First-principles data

DFT-r2SCAN gives TlIn2IO8 (space group Cmmm, #65) an I-site V_zz of 4.13 ×10²¹ V/m², an asymmetry parameter η of the I EFG tensor of 0.64, a magnitude of the I quadrupole coupling constant of 68.6 MHz and a highest-frequency I NQR line of 19.3 MHz.
DFT-r2SCAN predicts that BaGaAsO (space group P63mc, #186) has an O-site V_zz of 6.40 ×10²¹ V/m², an asymmetry parameter η of the O EFG tensor of 0.00, a magnitude of the O quadrupole coupling constant of 3.96 MHz and a highest-frequency O NQR line of 1.19 MHz.
DFT-r2SCAN gives Tb2O(SeO3)2 (space group P42/ncm, #138) a Se-site V_zz of -35.8 ×10²¹ V/m² and an asymmetry parameter η of the Se EFG tensor of 0.03.
r2SCAN+rVV10 predicts that Tl2NpGeS4 (space group P2/m, #10) has a Ge-site V_zz of 1.54 ×10²¹ V/m², an asymmetry parameter η of the Ge EFG tensor of 0.14, a magnitude of the Ge quadrupole coupling constant of 7.30 MHz and a highest-frequency Ge NQR line of 1.21 MHz.
r2SCAN+rVV10 predicts that PbAcInCl6 (space group P42nm, #102) has a Pb-site V_zz of 4.73 ×10²¹ V/m², an asymmetry parameter η of the Pb EFG tensor of 0.98, an In-site V_zz of 1.83 ×10²¹ V/m², an asymmetry parameter η of the In EFG tensor of 0.27, a magnitude of the In quadrupole coupling constant of 34.1 MHz and a highest-frequency In NQR line of 5.65 MHz.
DFT-r2SCAN gives Sc4CoPd2Ag (space group R-3m) a Co-site V_zz of 1.34 ×10²¹ V/m², an asymmetry parameter η of the Co EFG tensor of 0.00, a magnitude of the Co quadrupole coupling constant of 13.6 MHz, a highest-frequency Co NQR line of 2.91 MHz, a Pd-site V_zz of -0.38 ×10²¹ V/m² and an asymmetry parameter η of the Pd EFG tensor of 0.00.
DFT-r2SCAN predicts that Sc5Pd4Ga (space group P4/mmm, #123) has a Ga-site V_zz of -2.74 ×10²¹ V/m², an asymmetry parameter η of the Ga EFG tensor of 0.00, a magnitude of the Ga quadrupole coupling constant of 11.3 MHz and a highest-frequency Ga NQR line of 5.67 MHz.
DFT-r2SCAN gives LaScMg6 (space group P4/mmm, #123) a La-site V_zz of -3.62 ×10²¹ V/m², an asymmetry parameter η of the La EFG tensor of 0.00, a magnitude of the La quadrupole coupling constant of 18.0 MHz, a highest-frequency La NQR line of 3.86 MHz, a Sc-site V_zz of -2.50 ×10²¹ V/m² and an asymmetry parameter η of the Sc EFG tensor of 0.00.
DFT-r2SCAN predicts that CaAu4Al2 (space group I4/mmm, #139) has a Ca-site V_zz of 1.66 ×10²¹ V/m², an asymmetry parameter η of the Ca EFG tensor of 0.00, a magnitude of the Ca quadrupole coupling constant of 1.63 MHz, a highest-frequency Ca NQR line of 0.350 MHz, an Al-site V_zz of -0.43 ×10²¹ V/m² and an asymmetry parameter η of the Al EFG tensor of 0.00.
DFT-r2SCAN gives La2Rh4SbAs3 (space group P-4m2, #115) a La-site V_zz of 3.09 ×10²¹ V/m², an asymmetry parameter η of the La EFG tensor of 0.81, a magnitude of the La quadrupole coupling constant of 15.4 MHz, a highest-frequency La NQR line of 3.07 MHz, a Sb-site V_zz of -17.4 ×10²¹ V/m² and an asymmetry parameter η of the Sb EFG tensor of 0.00.
DFT-r2SCAN predicts that Mg2NiAg (space group P4/mmm, #123) has a Mg-site V_zz of 0.07 ×10²¹ V/m², an asymmetry parameter η of the Mg EFG tensor of 0.00, a magnitude of the Mg quadrupole coupling constant of 0.350 MHz, a highest-frequency Mg NQR line of 0.105 MHz, a Ni-site V_zz of -0.94 ×10²¹ V/m² and an asymmetry parameter η of the Ni EFG tensor of 0.00.
DFT-r2SCAN predicts that NiAs-type AlP (space group P63/mmc, #194) has an Al-site V_zz of 0.05 ×10²¹ V/m², an asymmetry parameter η of the Al EFG tensor of 0.00, a magnitude of the Al quadrupole coupling constant of 0.170 MHz, a highest-frequency Al NQR line of 0.051 MHz, a P-site V_zz of 0.49 ×10²¹ V/m² and an asymmetry parameter η of the P EFG tensor of 0.00.